crystal & space group & system & functional & remark & result \\
\hline
Cu (111), bare & - & reaction [CHO2]* + Hf(NMe2)4 → NMe2* + [CHO2]Hf(NMe2)3* (Hf(NMe2)4 = tetrakis(dimethylamido)hafnium) at a full inhibitor layer of HCOOH (bound by HCOOH → CHO2* + ½ H2; 6.7 per nm²), 1.48 nm² surface unit cell, gas-phase pressure of 10 Pa & transition-state theory on rev-vdW-DF2//r²SCAN+rVV10 & not checked against measurements; a by-product's leaving isn't counted; from a constrained structure, not a true saddle; other bonds change too; the product can fall back, so it assumes a further step that takes 1 s; with estimated vibrations & log10 of the site-normalised net rate (s⁻¹) at 150 °C, parallel reactions not considered -10.5; log10 of the site-normalised net rate (s⁻¹) at 250 °C, parallel reactions not considered -9.6; log10 of the site-normalised net rate (s⁻¹) at 350 °C, parallel reactions not considered -8.9 \\
orthorhombic (Pca2_1) Hf$_{0.5}$Zr$_{0.5}$O$_{2}$(001) ferroelectric capacitor with Zr(0001) electrodes at zero bias & - & 8 cation planes thick, ordered alloy, hcp Zr strained to fit the film, abrupt single-domain model, polarization counted from cubic fluorite, planes counted from the interface that the polarization points away from & r²SCAN+rVV10 & not checked against measurements; the electrode is strained by up to 6.6%; an electrode reconstructed & layer-projected DOS at the Fermi energy, cation layer 7 0.020 per eV per cation; layer-projected DOS at the Fermi energy, cation layer 8 0.25 per eV per cation \\
one NO molecule on free-standing pristine hexagonal bilayer SiO2 & - & at the transition state for passing through & r²SCAN+rVV10 & - & calculated band gap at Γ for a periodic sheet of 84 atoms 0.90 eV \\
Ge–O bond-breaking reaction in the etching of SiGe oxide by aqueous HF with H$_{3}$O⁺, modeled by the Ge(OH)$_{3}$-OSi(OH)$_{3}$ cluster & - & 3 additional explicit water molecules, 1 M preassociated etchant, associative pathway & ωB97M-V/C-PCM//B3LYP-D4 & this method missed its lab check & Gibbs free energy change from the separated reactants to the product complex at 25 °C 26.9 kJ mol⁻¹ \\
gaseous SiF3(NSi2H6) & - & NSi2H6: disilylamido & PBE0-D3(BJ) & - & Si-F bond length (central atom to ligand) 1.575 Å; Si-N bond length (central atom to ligand) 1.681 Å; q(Si) of the central atom, IAO 1.99 e; Bader charge of the central Si atom 3.29 e \\
amorphous multicomponent oxide with In, Ga and Zn cations in a mole ratio of 1:4:1 & - & O atom (bonded to 1 Ga and 3 Zn; 3.55 Å from the defect) at an O vacancy holding one H (charge +1; as H on metal; the missing O was bonded to 3 Ga; nearest metals Ga at 1.8 Å, Ga at 2.0 Å, Ga at 2.2 Å, Ga at 3.1 Å and Zn at 3.1 Å) & HSE06 on r²SCAN geometries & such values missed their lab check; a learned potential made the glass & ¹⁷O quadrupolar coupling constant C_Q 2.77 MHz \\
hydroxyl-terminated hexagonal La$_{2}$O$_{3}$(0001) with a surface OH density of 10.0 nm⁻² & - & C atom (in C4H12HfN2; bonded to 3 H and N; one of 4 alike) of the adsorbed product of the step O-H* + O-Hf(NMe2)3* → (O)2Hf(NMe2)2* + HNMe2 (earlier: Hf(NMe2)4 binds at O-H and loses NMe2 as HNMe2), adsorbate coverage of 0.83 per nm² & r²SCAN+rVV10 & one of several forms of this termination; the surface is metastable, as it has a lower form; the product may have lower forms & C-H bond length (min) 1.10 Å; d$_{max}$(C–H) 1.11 Å; bonded C–N distance 1.44 Å; Δz above the uppermost heavy atom of the adsorbate-free surface 3.2 Å \\
fully strained (unrelaxed in-plane) epitaxial Pt layer on Al(110) & - & 1 ML coverage & r²SCAN+rVV10 & the first layer mixes with or tears the substrate; includes a change of the substrate itself & vacuum level relative to the Fermi level 4.11 eV; shortest adlayer–Al(substrate) interatomic distance, first adlayer 2.49 Å; q$_{Bader}$ per atom (first layer) -2.82 e; layer-resolved Hirshfeld spin moment per atom of the top layer, absolute value 0.00 μ_B; surface d-band center vs. E$_{F}$, top layer -3.90 eV \\
gas-phase reaction HfCpCl3 + SiF(OSiH3)3 → HfCl3F + Si(OSiH3)3(cyclo[CHCHCHCHCH]) & - & second reactant: a molecular model of a fluoride; surface modeled: silica & r²SCAN-D4//ωB97X-D3(BJ) & not checked against measurements & molar reaction enthalpy Δ$_{r}$H at T = 298 K 106.1 kJ mol⁻¹ \\
single Si_Ru defect on a site 0.8 Å under the stepped (10-15) surface of Ru & - & - & BEEF-vdW on rescaled rev-vdW-DF2 geometries & the same calculation in rev-vdW-DF2 missed its lab check on pure metals & formation energy of substitutional Si on the Ru site (referenced to the elemental solids) -1.49 eV; impurity segregation energy, E(this site) − E(same site type 3.9 Å deep) -1.03 eV \\
fcc Cu(111) / Al-terminated θ-CuAl2(110) junction & - & stack order bottom → top, 4:1 coincidence-lattice match, strained by at most 2.7%, twist angle 28° between consecutive crystals' close-packed rows & RPBE & the same calculation in r2SCAN missed its lab check; an idealized interface & work of adhesion of CuAl$_{2}$ on Cu 1.79 J m⁻² \\
Pd$_{5}$In$_{3}$ & Pbam & at the r2SCAN equilibrium geometry, lattice constants ordered c < a < b & r²SCAN + SOC & - & ⟨v$_{F}$⟩ 5.57 ×10⁵ m/s \\
Ti(0001) with one Ti atom 2.2 Å below the surface replaced by N & - & N does not stay on-site when relaxed & BEEF-vdW on rescaled rev-vdW-DF2 geometries & the same calculation in rev-vdW-DF2 missed its lab check on pure metals; magnetic, but relaxed without spin; metastable, as a structure with a displaced host atom lies over 1 eV lower & E$_{form}$(N_Ti) with respect to NH$_{3}$(g) − 3/2 H$_{2}$(g) and solid Ti -0.27 eV; impurity segregation energy, E(this site) − E(same site type 4.5 Å deep) -0.04 eV \\
pristine (010) facet of Pnma NiSi (smallest lattice constant b) & - & surface Si atom (bonded to 4 Ni and Si, and to Cl of the adsorbate; 0.1 Å above the adsorbate-free surface's top heavy atom; one of 2 alike) beside reacted SOCl2 (split into OS (on Ni and Si) and 2 × Cl (on Si)), adsorbate coverage of 0.89 per nm² & PBEsol ΔSCF on r²SCAN+rVV10 geometries & its lab check passed, but had no case like this; the thin slab distorts; the surface is metastable, as it has a lower form; other products may be lower & E$_{B}$(Si 2p3/2) (E$_{F}$ = 0, calibrated to one experimental line) 99.96 eV; Si 2p3/2 binding energy shift relative to the substrate peak 0.19 eV \\
Si(110) slab with one H adsorbed on each Si atom of the top layer & - & reaction PH3 → PH2* + H* (opening one of the surface's Si-Si bonds), 1.25 nm² supercell & ωB97M-V//r²SCAN+rVV10 & r2SCAN+rVV10 missed its lab check on barriers & energy barrier with respect to the adsorbed state 2.10 eV; transition-state energy referenced to the reactants at infinite separation 1.92 eV \\
(110)-oriented W with a (2×1) superstructure of O in threefold hollows (one O per two surface W atoms) & - & (cyclopentadienyl)tris(dimethylamido)hafnium adsorbed, 1.13 nm² supercell & rev-vdW-DF2//r²SCAN+rVV10 & not checked against measurements; crowded by its periodic images & non-dissociative adsorption energy (negative if bound) -1.51 eV \\
Ir(acac)2(ads) on Ir(111) & - & acac: acetylacetonate & RPBE//rev-vdW-DF2 & the same calculation in rev-vdW-DF2 missed its lab check & ΔE$_{form}$ (ref. Ir(s), CH$_{4}$(g), H$_{2}$O(g), H$_{2}$(g)) 14.65 eV \\
the intermediate in the aqueous oxidation of the Si-Si bond of Si(OSiH3)2(SiH3)-SiH3 (a cluster model of silicon under its native oxide) by peracetic acid & - & 3 further explicit waters, etchant at 1 mol/L, multistep oxidation; at this point: adduct & B3LYP-D4/C-PCM & - & length of the Si–Si bond to the leaving group 2.350 Å \\
polar orthorhombic (Pca21) ZrO$_{2}$ with Ba on 3.12% of the cation sites and compensating vacancies on 1.56% of the O sites & - & (111) epitaxial film, biaxial strain of +2%, alloy modelled by one Zr$_{31}$BaO$_{63}$ SQS, spatially uniform switching by oxygen transit through the metal planes, via Pbcm & DFT-r2SCAN & not checked against measurements & switching barrier E$_{b}$ 149.3 meV per formula unit; relative energy of the reversed state (initial state = 0, dopants not redistributed) 1.4 meV per formula unit; half of the polarisation reversal 2P_s along the c-axis 69.9 μC/cm² \\
bare RuAl(110) & - & O atom (bonded to H and C, and to Al of the surface; donating an H bond to O) of intact adsorbed acetylacetone (enol), coverage 1.00 per nm² & r²SCAN ΔSCF on r²SCAN+rVV10 geometries & not checked against measurements & core-level O 1s binding-energy shift (relative to O bonded to H and C in gaseous Hacac, after adding the adsorbate-free surface's work function) -1.38 eV; initial-state part of the O 1s shift (relative to O bonded to H and C in gaseous Hacac, after adding the adsorbate-free surface's work function) 1.29 eV; final-state (screening) part of the O 1s shift (relative to O bonded to H and C in gaseous Hacac, after adding the adsorbate-free surface's work function) -2.67 eV \\
Mo:HfO$_{2}$, tetragonal P42/nmc, 12.5% cation-site substitution with 6.25% cation-site vacancies as charge compensation & - & σ = 0, single SQS configuration, Hf$_{26}$Mo$_{4}$O$_{64}$ & r²SCAN+rVV10 & not checked against measurements; the tetragonal cell is distorted, and is tetragonal only on average & shortest axis of the pseudocubic unit cell 5.035 Å; intermediate edge length of the pseudocubic cell 5.053 Å; long-axis lattice parameter of the pseudocubic cell 5.221 Å \\
amorphous In-Ga-Zn oxide (In:Ga:Zn = 4:2:3) & - & O atom (bonded to 3 In; 3.08 Å from the defect) at interstitial H (charge +1; as a hydroxyl; nearest metals Zn at 2.3 Å, In at 2.6 Å, In at 2.6 Å, Zn at 2.6 Å and In at 3.0 Å) & HSE06 on r²SCAN geometries & such values missed their lab check; a learned potential made the glass; the structure isn't a minimum in HSE06; includes a lasting rearrangement of the glass & ¹⁷O quadrupolar coupling constant C_Q 5.00 MHz \\
the reaction Al(CH3)BrCl* → Al(CH3)Br* + Cl* on Al-terminated γ-TiAl(110) & - & - & rev-vdW-DF2 & this method missed its lab check & activation energy from the adsorbed reactant 0.21 eV; transition-state energy relative to the gas-phase reactant -1.56 eV \\
pristine (100) surface of TiN & - & reaction [C6H13S]* + Ru(EtCp)2 → EtCp* + [C6H13S]Ru(EtCp) (Ru(EtCp)2 = bis(ethylcyclopentadienyl)ruthenium) at a full inhibitor layer of hexanethiol (bound by HexSH → C6H13S* + ½ H2; 5.6 per nm²), less one molecule per cell,, 1.78 nm² supercell & r²SCAN+rVV10 & not checked against measurements; from a constrained structure, not a true saddle & transition-state energy referenced to the reactants at infinite separation 5.38 eV; energy barrier with respect to the adsorbed state 6.09 eV \\
Pca2₁ HfO$_{2}$ with Si on 12.5% of cation sites, the dopants filling neighbouring cation planes one after another along a & - & homogeneous switching via polar/spacer layer exchange, stress-free Hf$_{28}$Si$_{4}$O$_{64}$ cell & HSE06 on r²SCAN+rVV10 geometries & - & calculated E$_{g}$ (at the transition state) 5.9 eV \\
Se_S defect in a free-standing GaS monolayer & - & - & DFT-HSE06 & not checked against measurements & formation energy in the 0 charge state from solid Se and α-S 0.16 eV \\
Ir adatom on the Ir/Si-terminated (010) surface of MnP-type IrSi & - & ideal truncation of the bulk crystal & DFT-PBEsol & not checked against measurements; the perfect crystal would probably distort at 0 K; this ideal face wouldn't be stable in equilibrium; the crystal distorts easily, so it may depend on the cell; may not be converged with the cell's size & 300 °C effective formation energy referred to the bulk crystal at stoichiometry 0.08 eV \\
gaseous NiO(OH)⁺ & - & quintet, cation of: hydroxooxonickel & ωB97X-D3(BJ) & a ground state's spin is unsure & harmonic frequency ω_1 (of 6 modes, lowest first) 115 cm⁻¹; harmonic frequency ω_2 (of 6 modes, lowest first) 192 cm⁻¹; harmonic frequency ω_3 (of 6 modes, lowest first) 356 cm⁻¹; harmonic frequency ω_4 (of 6 modes, lowest first) 535 cm⁻¹; harmonic frequency ω_5 (of 6 modes, lowest first) 577 cm⁻¹; harmonic frequency ω_6 (of 6 modes, lowest first) 3733 cm⁻¹ \\
P63mc phase of ZnO incorporating 2.6×10²¹ Ti atoms per cm³ in place of 6.25% of its Zn atoms & - & neutral dopants on a regular lattice, r2SCAN cell of the dopant-free crystal, SOC off & DFT-r2SCAN & not checked against measurements & Fermi level position above the CBM (pristine host, same electron density, compensating jellium) 1.785 eV \\
Ta(NH)F$_{5}$(ads) → TaF$_{5}$(ads) + NH(ads) on ε-TaN(10-11) (N termination) & - & - & r²SCAN+rVV10//rev-vdW-DF2 & this method puts whole depositions too far uphill & ΔE of reaction with adsorbates at infinite separation -0.48 eV \\
pair of neutral Sb and Os atoms in vacuum & - & most stable electronic state found, E = 0 for the dissociated atoms & scalar-relativistic CCSD(T) & not checked against measurements; lacks spin-orbit coupling, which matters here & V(r = 1.8 Å) 5.888 eV; V(r = 2 Å) -0.087 eV; V(r = 2.2 Å) -2.030 eV \\
amorphous HfO$_{2}$ with 6.7 F atoms/nm² & - & O atom (in C2H3O2; bonded to C, and to Hf of the surface; one of 2 alike) of reacted acetic acid (split into C2H3O2 (on Hf) and H (on O)), adsorbate coverage of 0.84 per nm² & r²SCAN ΔSCF on r²SCAN+rVV10 geometries & not checked against measurements; one small patch, and a learned potential made the glass; the surface is metastable, as it has a lower form; other products may be lower & O 1s XPS chemical shift referenced to the O atom bonded to C in the free AcOH molecule -0.32 eV; initial-state O 1s chemical shift referenced to C-bonded O in the free AcOH molecule 1.45 eV; final-state contribution to the O 1s core-level shift relative to O bonded to C in gas-phase AcOH -1.77 eV \\